Calculated properties

1. ordered Si1.5Ge0.5C (space group I-4m2): DFT-PBEsol ΔE_f 0.1 eV per atom